Simulation summary

SrFe(PO4)F2 (P21/c) by r2SCAN+U (remark: without LO-TO splitting) → maximum zone-center phonon frequency (no LO-TO splitting) 1152 cm⁻¹
CuSi2P3 (Cc) by r2SCAN → P rms displacement from equilibrium along a, ⟨u_a²⟩^(1/2), at 298 K 0.075 Å, RMS atomic displacement (P, b axis, 298 K) 0.075 Å, root mean square atomic displacement (P, ∥ c, 298 K) 0.076 Å